Simulation summary

Y2ZrSi2 (P4/mbm) by DFT-r2SCAN => electric field gradient V_zz at Y 0.29 ×10²¹ V/m², (V_xx − V_yy)/V_zz at the Y site 0.51, electric field gradient V_zz at Zr 5.63 ×10²¹ V/m², (V_xx − V_yy)/V_zz at the Zr site 0.00, magnitude of the Zr quadrupole coupling constant 23.9 MHz, highest Zr NQR frequency 7.18 MHz
Cs₃NaNp₂S₆ (C2/m, monoclinic) by r²SCAN+rVV10 => electric field gradient V_zz at Na 0.44 ×10²¹ V/m², (V_xx − V_yy)/V_zz at the Na site 0.46, magnitude of the Na quadrupole coupling constant 1.09 MHz, highest Na NQR frequency 0.567 MHz
MoMnInC (P-3m1) by DFT-r2SCAN => electric field gradient V_zz at Mo 0.71 ×10²¹ V/m², (V_xx − V_yy)/V_zz at the Mo site 0.00, magnitude of the Mo quadrupole coupling constant 0.380 MHz, highest Mo NQR frequency 0.114 MHz, electric field gradient V_zz at Mn 0.22 ×10²¹ V/m², (V_xx − V_yy)/V_zz at the Mn site 0.00
Mo₂Ni₆Rh (C2/m, monoclinic) by DFT-r2SCAN => electric field gradient V_zz at Mo -2.25 ×10²¹ V/m², (V_xx − V_yy)/V_zz at the Mo site 0.27, magnitude of the Mo quadrupole coupling constant 1.20 MHz, highest Mo NQR frequency 0.354 MHz, electric field gradient V_zz at Rh -8.60 ×10²¹ V/m², (V_xx − V_yy)/V_zz at the Rh site 0.06